Calculated properties

HSE06@PBE gives the (010) surface plane of SnMgO₂ (tin magnesium oxide) (space group P2₁/m) (7.0 Å slab) a theoretical band gap of 2.73 eV.
PBE gives Fe₅CoRhPd₃ intermetallic (space group P4mm) a density of states within about 0.4 eV of the Fermi level of 0.954 states/eV per atom, a spin polarisation near the Fermi level of -45.95 %, a largest spin moment on one atom of 3.050 μB and an energy of mixing from Fe5Co2Pd3 and Fe5Rh2Pd3 in the P4/mmm structure of -0.801 meV/atom.
optB88-vdW predicts that Li4Ta3NbO12 (space group R3) has a hole mass (harmonic mean over directions) of 2.923 m_e.
PBEsol predicts that the (101̄1) surface plane of RhCo intermetallic (space group R3̄m) (4.5 Å slab) has a work function of 4.97 eV.